r2SCAN gives TaMo2 (space group Cmcm) a mean density of states in a window of roughly ±0.2 eV centred on E_F of 0.495 states/eV per atom, an intraband plasma frequency ω_p (isotropic average) of 7.146 eV and a ⟨ρλ⟩ (orientational average) of 8.130 10⁻¹⁶ Ω m².

MS-B86bl predicts that RuCuTi2 (space group Fm-3m) has a mean density of states in a window of roughly ±0.2 eV centred on E_F of 0.736 states/eV per atom and a ⟨v_F⟩ of 3.134 10⁵ m/s.